We ran r2SCAN meta-GGA on MgLa2Ni3Sb4 (space group P-4m2) and found that its D(E) averaged from about 0.4 eV below to about 0.4 eV above E_F is 0.353 states/eV per atom. We ran DFT-LDA on Au6 Sn1 Zn8 (space group R-3) and found that its D(E) averaged from about 0.4 eV below to about 0.4 eV above E_F is 0.256 states/eV per atom. We ran optB88-vdW on Bi_Si (next to 2 C) in C2 Ge3 Si4 Sn1 (space group Cm) (1 in 12) and found that its D(E) averaged from about 0.4 eV below to about 0.4 eV above E_F is 0.168 states/eV per atom. We ran HSE03 on neutral Al_i in Al1 In2 Zr1 (space group I4/mmm) (36-atom cell) and found that its D(E) averaged from about 0.4 eV below to about 0.4 eV above E_F is 0.237 states/eV per atom. When Co2 Cu1 Ni3 (space group P4/mmm) is calculated with MS0, the D(E) averaged from about 0.4 eV below to about 0.4 eV above E_F is 0.814 states/eV per atom, the near-E_F spin polarization is -62.73 % and the maximum local spin moment is 1.982 Bohr magnetons. When NbV3S12 (space group P1) is calculated with vdW-DF2, the D(E) averaged from about 0.4 eV below to about 0.4 eV above E_F is 0.345 states/eV per atom, the near-E_F spin polarization is 7.60 % and the maximum local spin moment is 0.773 Bohr magnetons. We ran r2SCAN+rVV10+SOC on Pb_Mg in Cu1 Ga1 La1 Mg1 (space group F-43m) (1 in 8) and found that its D(E) averaged from about 0.4 eV below to about 0.4 eV above E_F is 0.409 states/eV per atom. We ran r2SCAN meta-GGA on Ce substituting for Ti in TiS (space group P63/mmc) (1 in 18) and found that its D(E) averaged from about 0.4 eV below to about 0.4 eV above E_F is 0.805 states/eV per atom. We ran r2SCAN meta-GGA on neutral Pt_Ag in Ag1 Bi6 Pt1 (space group R-3) (32-atom cell) (remark: doubtful) and found that its D(E) averaged from about 0.4 eV below to about 0.4 eV above E_F is 0.445 states/eV per atom. We ran HSEsol on neutral Va_Mo in Mo1 Ni3 (space group P63/mmc) (24-atom cell) and found that its D(E) averaged from about 0.4 eV below to about 0.4 eV above E_F is 0.441 states/eV per atom. We ran HSE06 hybrid DFT on Sc3Pt2Au (space group P4/mmm) (remark: doubtful: the average over energy may be far from the value at the Fermi level itself, and can even change the other way) and found that its D(E) averaged from about 0.4 eV below to about 0.4 eV above E_F is 0.444 states/eV per atom. We ran DFT-LDA on Pb_V in 211 MAX phase V2AlC (25% Pb) (remark: doubtful: the cells may differ in a second way, such as a distortion that only some of them made, so their differences needn't come from the stated change) and found that its D(E) averaged from about 0.4 eV below to about 0.4 eV above E_F is 0.576 states/eV per atom. We ran r2SCAN+SOC on Hg_In (3-fold site) in In3 Ir1 (space group Cmcm) (1 in 18) and found that its D(E) averaged from about 0.4 eV below to about 0.4 eV above E_F is 0.374 states/eV per atom. When a neutral Sb vacancy in Sr4Sb3 (space group I-43d) (28-atom cell) is calculated with r2SCAN meta-GGA, the D(E) averaged from about 0.4 eV below to about 0.4 eV above E_F is 0.448 states/eV per atom. We ran r2SCAN+D3(BJ) on neutral Va_Y (site 1 of 2) in Ga3 Y2 Zn1 (space group P3m1) (24-atom cell) and found that its D(E) averaged from about 0.4 eV below to about 0.4 eV above E_F is 0.296 states/eV per atom. We ran r2SCAN meta-GGA on a neutral Sn vacancy (site 1 of 3) in SnSi3 (space group Pm) (24-atom cell) and found that its D(E) averaged from about 0.4 eV below to about 0.4 eV above E_F is 0.155 states/eV per atom. When Ni substituting for Rh in RhAuSn2 (space group P-3m1) (1 in 9) is calculated with r2SCAN+rVV10, the D(E) averaged from about 0.4 eV below to about 0.4 eV above E_F is 0.429 states/eV per atom. When Zn_Ru in B2 RuSi (1 in 16) is calculated with DFT-LDA, the D(E) averaged from about 0.4 eV below to about 0.4 eV above E_F is 0.229 states/eV per atom. We ran r2SCAN+rVV10 on neutral B_N in B1 N1 Ti2 (space group Cmcm) (32-atom cell) and found that its D(E) averaged from about 0.4 eV below to about 0.4 eV above E_F is 0.328 states/eV per atom. We ran HSE06 hybrid DFT on Y4Rh (space group I-42d) (remark: doubtful) and found that its D(E) averaged from about 0.4 eV below to about 0.4 eV above E_F is 0.761 states/eV per atom, its near-E_F spin polarization is 7.93 % and its maximum local spin moment is 0.081 Bohr magnetons. We ran r2SCAN meta-GGA on C1 Ge2 La2 Ru2 (space group C2/m) and found that its D(E) averaged from about 0.4 eV below to about 0.4 eV above E_F is 0.479 states/eV per atom. We ran r2SCAN meta-GGA on a neutral Si vacancy in SrAg2Si2 (space group I4/mmm) (25-atom cell) and found that its D(E) averaged from about 0.4 eV below to about 0.4 eV above E_F is 0.332 states/eV per atom. When Li_Pd (site 2 of 5) in Nb1 Pd14 Sc1 (space group P4/mmm) (1 in 28) is calculated with r2SCAN meta-GGA, the D(E) averaged from about 0.4 eV below to about 0.4 eV above E_F is 0.863 states/eV per atom. We ran DFT (PBEsol) on Ba3 Pd1 Sr2 (space group Immm) and found that its D(E) averaged from about 0.4 eV below to about 0.4 eV above E_F is 1.057 states/eV per atom, its Hill-averaged shear modulus G_H is 7.62 GPa, its polycrystalline Young's modulus (Hill) is 19.07 GPa and its Poisson's ratio (Voigt–Reuss–Hill average) is 0.250. We ran r2SCAN meta-GGA on Co1 Pt4 (space group C2/m) and found that its D(E) averaged from about 0.4 eV below to about 0.4 eV above E_F is 0.969 states/eV per atom, its near-E_F spin polarization is -28.94 % and its maximum local spin moment is 2.248 Bohr magnetons. When a neutral Ti-on-Rh antisite in TiRhCu4 (space group F-43m) (24-atom cell) is calculated with r2SCAN meta-GGA, the D(E) averaged from about 0.4 eV below to about 0.4 eV above E_F is 0.748 states/eV per atom. We ran MS0 on the (100) surface of CuCN2 (space group Cmcm) (7.4 Å film) and found that its D(E) averaged from about 0.4 eV below to about 0.4 eV above E_F is 0.383 states/eV per atom. We ran optB88-vdW on Ge3 Ir6 Si1 Y1 (space group P-6m2) and found that its D(E) averaged from about 0.4 eV below to about 0.4 eV above E_F is 0.362 states/eV per atom. When Cd_Al (4-fold site) in Al3 Pt4 Si1 Sr2 (space group C222) (1 in 9) is calculated with HSE06 hybrid DFT, the D(E) averaged from about 0.4 eV below to about 0.4 eV above E_F is 0.337 states/eV per atom. When Ge2 Hf1 Nb1 Ni1 (space group C2/m) is calculated with HSE12s, the D(E) averaged from about 0.4 eV below to about 0.4 eV above E_F is 0.379 states/eV per atom. We ran r2SCAN+rVV10 on neutral Ba_La in Ag4 Ba3 La1 (space group P4/mmm) (32-atom cell) and found that its D(E) averaged from about 0.4 eV below to about 0.4 eV above E_F is 0.798 states/eV per atom. We ran r2SCAN+D3(BJ) on neutral Va_Sb (site 3 of 4) in Sb8 Se3 (space group C2/m) (44-atom cell) and found that its D(E) averaged from about 0.4 eV below to about 0.4 eV above E_F is 0.219 states/eV per atom.